As measured, In (I4/mmm) has a C11 of 44.5 GPa (single crystal, 293 K), a C12 of 40.06 GPa (tetragonal, single crystal, 300 K, adiabatic), a C13 of 41.51 GPa (tetragonal, single crystal, 300 K, adiabatic) and a C33 of 45.15 GPa (bct, single crystal, 300 K).
Task: estimate the DFT-PBEsol result for In in I4/mmm.
Answer: DOS within ~0.2 eV of EF 0.448 states/eV per atom, mean Fermi velocity ⟨vF⟩ 15.11 10⁵ m/s, elastic constant C11 53.15 GPa, elastic constant C12 38.86 GPa, elastic constant C13 42.41 GPa and elastic constant C33 49.09 GPa

Q: What does DFT-PBEsol give for PbIrPAs in P3m1 (+1% biaxial strain in the (0001) plane)?
A: The DOS within ~0.2 eV of EF is 0.461 states/eV per atom, the mean Fermi velocity ⟨vF⟩ is 6.027 10⁵ m/s, the E_strained − E_unstrained is 2.195 meV atom⁻¹ and the average in-plane stress (tensile positive) is 1.464 GPa.

Task: estimate the DFT-PBE result for MnP-type palladium monogermanide in Pnma ((010)-plane biaxial strain: +2%, cell clamped out of plane).
Answer: DOS within ~0.2 eV of EF 0.311 states/eV per atom

Task: estimate the DFT-PBEsol result for monoclinic Hf6CN3 in Pm (+1.5% (100) biaxial strain).
Answer: DOS within ~0.2 eV of EF 0.524 states/eV per atom, E_strained − E_unstrained 9.240 meV atom⁻¹ and average in-plane stress (tensile positive) 7.059 GPa